DFT results

An Al atom (in AlClH2N; bonded to N and Cl, and to 3 N of the surface) of the adsorbed product of the step N-AlMeCl* + NH3 → N-AlCl(NH2)* + CH4 (earlier: AlMe2Cl monomer binds at N-H and loses Me as CH4) on β-Si₃N₄(0001) surface with 6.0 NH₂ and 6.0 NH groups per nm² (coverage 0.67 per nm²) was studied in r²SCAN+rVV10 (remark: the product may have lower forms), where its d_Al-N equals 1.82 Å, its d_Al-Cl equals 2.23 Å, its length of the shortest bond from aluminum to surface nitrogen equals 1.86 Å, its longest Al–N(surf) bond length equals 2.21 Å and its perpendicular height above the outermost heavy atom of the adsorbate-free substrate equals 0.1 Å.